r2SCAN predicts that Ga_Si substitutional defect at the Si(001)/C49-TiSi2(010) interface (incorporated dose: 0.84x10^14 at/cm2) (remark: a nearly equal site gives another shift; the contact is strongly strained; an idealized interface; this method failed its lab check) has a segregation energy from bulk Si of -0.90 eV and a dopant energy at the interface minus that in bulk C49-TiSi2 of -0.33 eV.
r2SCAN gives PtSb/InP (110) an interfacial energy σ of 0.25 J/m2.
r2SCAN+rVV10 predicts that PdAs2 (110) [Pa-3]/HfO2 (110) [Fm-3m] has a minimum interfacial distance of 1.79 Å and an interface dipole potential of 2.00 eV.
a dielectric-dependent hybrid + SOC gives the PbHfO3/SrSnO3 interface on a (001) SrSnO3 substrate (remark: this method failed a lab check: barrier for electrons) a conduction band offset Ec(second layer) − Ec(first layer) of -0.614 eV.